Computed values

Calculations on RuFe₃Sn₄ (space group R3) with DFT-LDA yield a computed energy band gap of 0.00 eV.
Calculations on TaNbAs₂ (space group R-3m) with DFT (PBEsol) yield a computed energy band gap of 0.00 eV.
With PBE+SOC, we obtain for hexagonal WN (space group P-6m2) ((0001) plane strained biaxially by -0.8%) a computed energy band gap of 0.00 eV.
With AM05, we obtain for RuO₂ (space group P4₂/mnm) a computed energy band gap of 0.00 eV. Experimentally, it has a band gap of 0 eV (rutile, metallic, no gap).